1. CrTa$_2$O$_8$ (Pnma): DFT (r2SCAN) modulus of rigidity 53 GPa, Young's modulus 142 GPa
2. AgSi$_2$P$_3$ (Cmc2$_1$): r2SCAN+rVV10 magnetic moment per atom 0.00 μ_B/atom